trigonal In4TeSeS2 [#156] / PBE+D3(BJ) / formation energy -0.45 eV/atom
NaScNi4Si2 [P-6m2] / GGA-PBEsol / formation energy -0.46 eV/atom
orthorhombic ordered Mg0.375Cd0.625Te [#38], Amm2 order with 54% unlike pairs / LDA / formation energy -0.50 eV/atom
Ga4TeSe2S [P3m1], P3m1 order with 0% unlike pairs / LDA (remark: doubtful: it includes the strain energy of another functional's geometry) / formation energy -0.51 eV/atom